DFT results

harmonic transition-state theory on optB88-vdW//rev-vdW-DF2 gives the reaction Ir(EtCp)(cod)* + O* → Ir(cyclo[C(CHCH3)CHCHCHCH])(cod)* + OH* on Ir(211) precovered with 7.7 O per nm² (1.82 nm² cell, cod: 1,5-cyclooctadiene) (remark: the same calculation in rev-vdW-DF2 missed its lab check on clean surfaces' barriers; may be too fast, as any rise to the separated fragments isn't counted) a log10 of the forward reaction rate per site in s⁻¹ at unit coverages and 200 °C of 5.8, a log10 of the forward reaction rate per site in s⁻¹ at unit coverages and 300 °C of 7.1 and a log10 of the forward reaction rate per site in s⁻¹ at unit coverages and 400 °C of 8.1. harmonic transition-state theory on RPBE//rev-vdW-DF2 gives the reaction Hf(CH3O)(MeCp)2(CH3)(NH)* → Hf(CH3O)(MeCp)2(NH)* + CH3* on Hf/N-terminated HfN(100) a base-10 logarithm of the forward reaction rate constant in s⁻¹ at 200 °C of 6.3, a base-10 logarithm of the forward reaction rate constant in s⁻¹ at 300 °C of 7.5, a base-10 logarithm of the forward reaction rate constant in s⁻¹ at 400 °C of 8.3 and a log10 of the reverse rate constant in s⁻¹ at 300 °C, per site at unit coverages of 1.4. harmonic transition-state theory on optB88-vdW//rev-vdW-DF2 gives the surface reaction CHCHCCH(O)CH2CHCC_ads → CHCHCCHO_ads + CH2CHCC_ads over Rh(100) (remark: the same calculation in rev-vdW-DF2 missed its lab check on barriers) a base-10 logarithm of the forward reaction rate constant in s⁻¹ at 200 °C of 8.4, a base-10 logarithm of the forward reaction rate constant in s⁻¹ at 300 °C of 9.4, a base-10 logarithm of the forward reaction rate constant in s⁻¹ at 400 °C of 10.1 and a log10 of the reverse rate constant in s⁻¹ at 300 °C, per site at unit coverages of 0.3. harmonic transition-state theory on RPBE//rev-vdW-DF2 predicts that adsorbed CH2NH2 → adsorbed CHNH2 + adsorbed H on η2-CuAl(001) with Al/Cu termination, lattice axes labelled so that b < c < a (remark: a much lower path may exist) has a base-10 logarithm of the forward reaction rate constant in s⁻¹ at 200 °C of -2.3, a base-10 logarithm of the forward reaction rate constant in s⁻¹ at 300 °C of 0.6, a base-10 logarithm of the forward reaction rate constant in s⁻¹ at 400 °C of 2.6 and a log10 of the reverse rate constant in s⁻¹ at 300 °C, per site at unit coverages of 7.5. harmonic transition-state theory on rev-vdW-DF2 predicts that the elementary step SiH3Cl* → SiH2Cl* + H* on tetragonal MoSi2(112) (Si termination) with CO pre-adsorbed at 9.7 per nm² (1.24 nm² surface supercell) (remark: this method missed its lab check on clean surfaces' barriers; the surface itself rearranges; the layer rearranges into a lower form than its reference; an adsorbed state may be short-lived; the layer has a lower arrangement that the search missed; counts from the reactant's rearranged layer; the top may be too high, as its layer is in a higher form than the reactant's; may include a further rebuilding of the surface) has a base-10 logarithm of the forward reaction rate constant in s⁻¹ at 200 °C of -9.8, a base-10 logarithm of the forward reaction rate constant in s⁻¹ at 300 °C of -6.0 and a base-10 logarithm of the forward reaction rate constant in s⁻¹ at 400 °C of -3.3. harmonic transition-state theory on r2SCAN+rVV10//rev-vdW-DF2 predicts that CH3CCHC(ads) → CH2CCHC(ads) + H(ads) on Al/Cu-terminated θ-CuAl2(101) (remark: the same calculation in rev-vdW-DF2 missed its lab check on barriers) has a base-10 logarithm of the forward reaction rate constant in s⁻¹ at 200 °C of -0.5, a base-10 logarithm of the forward reaction rate constant in s⁻¹ at 300 °C of 1.8, a base-10 logarithm of the forward reaction rate constant in s⁻¹ at 400 °C of 3.4 and a log10 of the reverse rate constant in s⁻¹ at 300 °C, per site at unit coverages of 5.6. harmonic transition-state theory on rev-vdW-DF2 predicts that the reaction Pt(MeCp)(CH3)3* + H* → Pt(CH3)3* + MeCpH* on Pt(111) (MeCpH: 1-methylcyclopentadiene) (remark: this method missed its lab check on barriers; only an estimate, as no saddle converged) has a log10 of the forward reaction rate per site in s⁻¹ at unit coverages and 200 °C of 5.7, a log10 of the forward reaction rate per site in s⁻¹ at unit coverages and 300 °C of 7.1, a log10 of the forward reaction rate per site in s⁻¹ at unit coverages and 400 °C of 8.0 and a log10 of the reverse rate constant in s⁻¹ at 300 °C, per site at unit coverages of -9.4. harmonic transition-state theory on r2SCAN+rVV10//rev-vdW-DF2 gives the decomposition of surface-bound CH3CH(CH3)OH to surface-bound CH3CH(CH3)O and H on Ru(0001) with 2.9 coadsorbed PF3 per nm² (1.02 nm² surface supercell) (remark: the same calculation in rev-vdW-DF2 missed its lab check on clean surfaces' barriers; may be too fast, as any rise to the separated fragments isn't counted) a base-10 logarithm of the forward reaction rate constant in s⁻¹ at 200 °C of 6.1, a base-10 logarithm of the forward reaction rate constant in s⁻¹ at 300 °C of 7.3 and a base-10 logarithm of the forward reaction rate constant in s⁻¹ at 400 °C of 8.1. harmonic transition-state theory on optB88-vdW//rev-vdW-DF2 gives the elementary step AlH2(CH2CHCH2)* + * → AlH2* + CH2CHCH2* on Al-terminated Ni2Al3(10-11) (remark: the same calculation in rev-vdW-DF2 missed its lab check on barriers; the barrier may be too low, as DFT didn't follow the whole path) a base-10 logarithm of the forward reaction rate constant in s⁻¹ at 200 °C of 10.0, a base-10 logarithm of the forward reaction rate constant in s⁻¹ at 300 °C of 10.5, a base-10 logarithm of the forward reaction rate constant in s⁻¹ at 400 °C of 10.9, a log10 of the reverse rate constant in s⁻¹ at 300 °C, per site at unit coverages of 6.1 and a log10 γ at 300 °C, γ = reaction probability per gas-surface collision of 0.0. harmonic transition-state theory on rev-vdW-DF2 predicts that the surface reaction Mo(NH2)Br3(ads) + H(ads) → Mo(NH2)Br2(ads) + HBr(ads) on Mo/N-terminated β-Mo2N(001) (remark: this method missed its lab check on barriers; the path's real top is probably higher; only an estimate, as no saddle converged) has a log10 of the forward reaction rate per site in s⁻¹ at unit coverages and 200 °C of -15.8, a log10 of the forward reaction rate per site in s⁻¹ at unit coverages and 300 °C of -11.0, a log10 of the forward reaction rate per site in s⁻¹ at unit coverages and 400 °C of -7.6 and a log10 of the reverse rate constant in s⁻¹ at 300 °C, per site at unit coverages of 7.9. harmonic transition-state theory on rev-vdW-DF2 predicts that the reaction Mo(CH2CHCH2)Cp(CO)2* → Mo(cyclo[CCHCHCHCH])(CH2CHCH2)(CO)2* + H* on Mo(110) precovered with 9.1 CO per nm² (1.75 nm² surface supercell) (remark: this method missed its lab check on clean surfaces' barriers; the barrier may be far too high, as the path may not begin at the reactant's lowest pose; may be too fast, as any rise to the separated fragments isn't counted) has a base-10 logarithm of the forward reaction rate constant in s⁻¹ at 200 °C of -9.1, a base-10 logarithm of the forward reaction rate constant in s⁻¹ at 300 °C of -5.1 and a base-10 logarithm of the forward reaction rate constant in s⁻¹ at 400 °C of -2.2. harmonic transition-state theory on r2SCAN+rVV10//rev-vdW-DF2 gives iodine transfer from adsorbed SiClI3 to the Si-terminated HfSi(210) surface (b < c < a setting) to form adsorbed SiClI2 (remark: the same calculation in rev-vdW-DF2 missed its lab check on barriers; an adsorbate has partly split; a pose with a barely broken bond is lower; it probably has a faster way to split) a base-10 logarithm of the forward reaction rate constant in s⁻¹ at 200 °C of 12.1, a base-10 logarithm of the forward reaction rate constant in s⁻¹ at 300 °C of 12.2 and a base-10 logarithm of the forward reaction rate constant in s⁻¹ at 400 °C of 12.2. harmonic transition-state theory on r2SCAN+rVV10//rev-vdW-DF2 predicts that cyclo[C(CC)CHCHCHCH]* → cyclo[C(CC)CCHCHCH]* + H* on Al/Ru-terminated RuAl(110) (remark: the same calculation in rev-vdW-DF2 missed its lab check on barriers; the slab's lower magnetic state isn't used) has a base-10 logarithm of the forward reaction rate constant in s⁻¹ at 200 °C of 9.4, a base-10 logarithm of the forward reaction rate constant in s⁻¹ at 300 °C of 10.0, a base-10 logarithm of the forward reaction rate constant in s⁻¹ at 400 °C of 10.5 and a log10 of the reverse rate constant in s⁻¹ at 300 °C, per site at unit coverages of 7.6. harmonic transition-state theory on r2SCAN+rVV10//rev-vdW-DF2 predicts that cleavage of SiHCl3* into SiCl3* + H* on a CoSi2(111) slab terminated by Si and pre-covered by 3.6 CO per nm² (1.12 nm² surface supercell) (remark: the same calculation in rev-vdW-DF2 missed its lab check on clean surfaces' barriers; may be too fast, as any rise to the separated fragments isn't counted) has a base-10 logarithm of the forward reaction rate constant in s⁻¹ at 200 °C of 3.3, a base-10 logarithm of the forward reaction rate constant in s⁻¹ at 300 °C of 4.9, a base-10 logarithm of the forward reaction rate constant in s⁻¹ at 400 °C of 6.0 and a log₁₀ of the reaction probability per gas-surface collision at 300 °C, without blocking by the layer of -7.1. harmonic transition-state theory on rev-vdW-DF2 predicts that the reaction TiF4* → TiF3* + F* on Al-terminated γ-TiAl(110) precovered with 6.6 C2H5 per nm² (1.37 nm² surface supercell) (remark: this method missed its lab check on clean surfaces' barriers; the surface itself rearranges; the layer rearranges into a higher form than its reference, and a lower one may exist; may include a further rebuilding of the surface; may be too fast, as any rise to the separated fragments isn't counted) has a base-10 logarithm of the forward reaction rate constant in s⁻¹ at 200 °C of 10.9, a base-10 logarithm of the forward reaction rate constant in s⁻¹ at 300 °C of 11.3 and a base-10 logarithm of the forward reaction rate constant in s⁻¹ at 400 °C of 11.5. harmonic transition-state theory on RPBE//rev-vdW-DF2 gives CH2N(ads) → HCN(ads) + H(ads) over Si-precovered (14.4 per nm²) Ru/Si-terminated RuSi(110) of the CsCl type (0.97 nm² surface supercell) a base-10 logarithm of the forward reaction rate constant in s⁻¹ at 200 °C of -6.0, a base-10 logarithm of the forward reaction rate constant in s⁻¹ at 300 °C of -2.5 and a base-10 logarithm of the forward reaction rate constant in s⁻¹ at 400 °C of -0.1. harmonic transition-state theory on RPBE//rev-vdW-DF2 gives the elementary step Al(CH3)2Cl* → Al(CH3)2* + Cl* on CoAl(110) (Al/Co termination, CH2CHCH2 precoverage 3.3 nm⁻²) (0.91 nm² surface supercell) (remark: the barrier may be too high, as the path starts above the reactants' lowest state; the layer rearranges into a higher form than its reference, and a lower one may exist; no saddle, and the path may rise further; may be too fast, as any rise to the separated fragments isn't counted; the reactant is unbound in this method, so this means little) a base-10 logarithm of the forward reaction rate constant in s⁻¹ at 200 °C of 6.5, a base-10 logarithm of the forward reaction rate constant in s⁻¹ at 300 °C of 7.5 and a base-10 logarithm of the forward reaction rate constant in s⁻¹ at 400 °C of 8.2. harmonic transition-state theory on optB88-vdW//rev-vdW-DF2 predicts that the reaction CH2N* → CH2* + N* on Si/Ti-terminated Ti5Si3(0001) (remark: the same calculation in rev-vdW-DF2 missed its lab check on barriers; the program warned about an electronic state) has a base-10 logarithm of the forward reaction rate constant in s⁻¹ at 200 °C of 3.3, a base-10 logarithm of the forward reaction rate constant in s⁻¹ at 300 °C of 5.0 and a base-10 logarithm of the forward reaction rate constant in s⁻¹ at 400 °C of 6.3. harmonic transition-state theory on rev-vdW-DF2 gives fluorine transfer to the surface (TaF5* → TaF4* + F*) on Si-terminated TaSi2(10-12) with an initial Si adatom density of 11.8 nm⁻² (1.53 nm² surface supercell) (remark: this method missed its lab check on clean surfaces' barriers; may be too fast, as any rise to the separated fragments isn't counted) a base-10 logarithm of the forward reaction rate constant in s⁻¹ at 200 °C of 9.8, a base-10 logarithm of the forward reaction rate constant in s⁻¹ at 300 °C of 10.2, a base-10 logarithm of the forward reaction rate constant in s⁻¹ at 400 °C of 10.4 and a log10 γ at 300 °C, γ = reaction probability per gas-surface collision of -0.1. harmonic transition-state theory on RPBE//rev-vdW-DF2 gives Ni(CH2CHCH2)(ads) → Ni(CH2CHCH)(ads) + H(ads) on the Ni(111) surface a base-10 logarithm of the forward reaction rate constant in s⁻¹ at 200 °C of 2.3, a base-10 logarithm of the forward reaction rate constant in s⁻¹ at 300 °C of 4.0, a base-10 logarithm of the forward reaction rate constant in s⁻¹ at 400 °C of 5.2 and a log10 of the reverse rate constant in s⁻¹ at 300 °C, per site at unit coverages of 9.6. harmonic transition-state theory on optB88-vdW//rev-vdW-DF2 predicts that the SiFCH3* → CH3* + SiF* step on the Si-terminated ZrSi2(021) slab (bulk axes ordered c < a < b) (remark: the same calculation in rev-vdW-DF2 missed its lab check on barriers) has a base-10 logarithm of the forward reaction rate constant in s⁻¹ at 200 °C of -2.4, a base-10 logarithm of the forward reaction rate constant in s⁻¹ at 300 °C of 0.1, a base-10 logarithm of the forward reaction rate constant in s⁻¹ at 400 °C of 1.9 and a log10 of the reverse rate constant in s⁻¹ at 300 °C, per site at unit coverages of -3.3. harmonic transition-state theory on rev-vdW-DF2 gives the reaction Si2Cl6* → SiCl2SiCl3* + Cl* on Ni/Si-terminated NiSi(111) precovered with 1.9 Me-amd per nm² (1.54 nm² cell, Me-amd: N,N'-dimethylacetamidinate) (remark: this method missed its lab check on clean surfaces' barriers; the search may have missed a lower arrangement of the layer; may be too fast, as any rise to the separated fragments isn't counted) a base-10 logarithm of the forward reaction rate constant in s⁻¹ at 200 °C of 7.4, a base-10 logarithm of the forward reaction rate constant in s⁻¹ at 300 °C of 8.3, a base-10 logarithm of the forward reaction rate constant in s⁻¹ at 400 °C of 9.0 and a log₁₀ of the reaction probability per gas-surface collision at 300 °C, without blocking by the layer of -3.3. harmonic transition-state theory on optB88-vdW//rev-vdW-DF2 predicts that Si3H8* → SiH3SiH2* + SiH3* on Si-terminated Mo3Si(110) with 3.7 N(CH3)2 nm⁻² preadsorbed (1.35 nm² surface supercell) (remark: the same calculation in rev-vdW-DF2 missed its lab check on clean surfaces' barriers; the layer rearranges into a higher form than its reference, and a lower one may exist; an adsorbate has partly split; the search may have missed a lower arrangement of the layer) has a base-10 logarithm of the forward reaction rate constant in s⁻¹ at 200 °C of 9.8, a base-10 logarithm of the forward reaction rate constant in s⁻¹ at 300 °C of 10.3, a base-10 logarithm of the forward reaction rate constant in s⁻¹ at 400 °C of 10.6 and a log10 of the reverse rate constant in s⁻¹ at 300 °C, per site at unit coverages of 5.4. harmonic transition-state theory on r2SCAN+rVV10//rev-vdW-DF2 gives the reaction AlH3(N(CH3)3)* → AlH3* + N(CH3)3* on Al-terminated Al3Ti(110) precovered with 6.4 I per nm² (1.4 nm² surface supercell) (remark: the same calculation in rev-vdW-DF2 missed its lab check on clean surfaces' barriers; an adsorbed state may be short-lived; the layer has a lower arrangement that the search missed; only an estimate, as no saddle converged; may be too fast, as any rise to the separated fragments isn't counted) a base-10 logarithm of the forward reaction rate constant in s⁻¹ at 200 °C of 3.9, a base-10 logarithm of the forward reaction rate constant in s⁻¹ at 300 °C of 5.8 and a base-10 logarithm of the forward reaction rate constant in s⁻¹ at 400 °C of 7.1.